SnO2 in the amorphous state, reaction Sn-O + CH3OH → Sn-OCH3 + H-O of one molecule with one Sn-O bond, one typical site with d(Sn–O) = 2.13 Å, CN(attacked Sn) = 6 O, CN(leaving O) = 3 Sn, ∠Sn–O–Sn = 99° and 105° to this bond, no molecule present yet
functional: r2SCAN+rVV10
remark: a learned potential made the glass
Bader charge of the attacked Sn: 2.52 e
Bader charge of the leaving O: -1.26 e